DFT results

hexagonal HfGe2 (0001) (P6222), 7.0 Å film; r²SCAN+SOC (remark: doubtful); D(E) averaged from about 0.2 eV below to about 0.2 eV above EF: 0.623 states/eV per atom
sphalerite (ZnS), Cr_Zn, 1 in 16; r2SCAN (remark: doubtful: the run may have ended in a false, metastable or unconverged electronic or spin state); calculated largest eigenvalue gap in the neighborhood of the Fermi level: 1.422 eV; calculated E_LUMO − E_HOMO: 0.000 eV [expt.: undoped ZnS (zinc blende, F-43m): band gap = 3.68 eV (direct, bulk)]
trigonal Sc3Co8Sn (P3m1); r²SCAN+rVV10; D(E) averaged from about 0.4 eV below to about 0.4 eV above EF: 0.859 states/eV per atom; spin polarisation of the electronic states near the Fermi level: -57.04 %; maximum local spin moment: 1.820 μB
Cs3TeO4F (P-43m), neutral F interstitial, 36-atom cell; HSE06; calculated largest eigenvalue gap in the neighborhood of the Fermi level: 2.986 eV; calculated E_LUMO − E_HOMO: 2.986 eV; net spin magnetisation per cell: 1 μB; maximum local spin moment: 0.621 μB
orthorhombic Gd2ZrO5 (001) (Cmcm), 5.4 Å film; r2SCAN; E_vac − E_VBM: 4.05 eV
Gd2S3-type Y2O3 (001), 19.2 Å film; r2SCAN; CBM depth below vacuum: 1.29 eV [expt.: Y2O3 (Ia-3): electron affinity = 1.84 eV]
orthorhombic Sc2Ru3In (Cmmm); r2SCAN; cell volume per atom: 16.3 Å³ per atom
CaFe2SiP, (100) slab, about 8 Å thick, with Sr for the outermost Ca; HSE06; calculated band gap: 0.00 eV
hexagonal CsRbLa2O4 (11-20) (P-6m2), 7.4 Å film; PBEsol; CBM depth below vacuum: 0.89 eV
Ti2AlC MAX phase, Pb_Al, 12.5% Pb; r2SCAN; unit-cell parameter a: 3.072 Å; c-axis lattice parameter: 13.74 Å; ⟨dNN⟩ (dopant site, 12-fold coordination): 3.006 Å; change in cell volume per atom: 1.325 %
CuO (P42/mmc), Ge substituting for Cu, 1 in 16; r2SCAN; unit-cell parameter a: 2.902 Å; c-axis lattice parameter: 5.150 Å; ⟨dNN⟩ (dopant site, 4-fold coordination): 1.897 Å; change in cell volume per atom: 1.016 %
tetragonal Gd2Au2Sn (P4/mbm), Bi_Sn, 1 in 6; PBEsol; D(E) averaged from about 0.4 eV below to about 0.4 eV above EF: 1.055 states/eV per atom; spin polarisation of the electronic states near the Fermi level: -53.58 %; net spin magnetisation per cell: 84.79 μB; maximum local spin moment: 6.964 μB
orthorhombic Fe5Ir (010) (Cmmm), 13.0 Å film; PBEsol; workfunction: 3.93 eV
orthorhombic Ga3AlNP3 (Pmm2), In_Ga (site 3 of 3), 1 in 12; r2SCAN; unit-cell parameter a: 3.724 Å; b-axis length: 3.727 Å; c-axis lattice parameter: 10.42 Å; ⟨dNN⟩ (dopant site, 4-fold coordination): 2.472 Å; change in cell volume per atom: 1.607 %
cubic Hf3SiO8 (P-43m), Bi_Si, 1 in 4; r2SCAN; net spin magnetisation per cell: 1 μB; maximum local spin moment: 0.170 μB
Ru2Rh2Co3 (R3m), (11-20) surface, 6.5 Å film; r2SCAN (remark: doubtful); calculated band gap: 0.00 eV
Rb2WClI4Br (I4mm); mBEEF; cell volume per atom: 39.8 Å³ per atom
rhombohedral In4Ga3As6Sb (R3m); HSE06; calculated E_LUMO − E_HOMO: 0.079 eV
Np2NSb (R-3m); LDA (remark: doubtful: it includes the strain energy of another functional's geometry); heat of formation: -0.36 eV per atom
monoclinic Hg2Zn2S3Se (010) (Cm), 10.0 Å film; HSE06; calculated band gap: 2.19 eV
hexagonal PbCdSe2 (10-10) (P63mc), 11.0 Å film; rSCAN (remark: doubtful: it includes the strain energy of another functional's geometry); surface energy: 0.19 J/m^2
orthorhombic Zr2AuB2 (110) (Cmmm), 6.1 Å film; HSE06; workfunction: 3.15 eV
tetragonal TaFePt2 (I4/mmm); MACE-MPA-0 (machine-learned potential); heat of formation: -0.56 eV per atom
rhombohedral In4PAs3 (11-20) (R-3m), 4.0 Å film; LDA; workfunction: 4.83 eV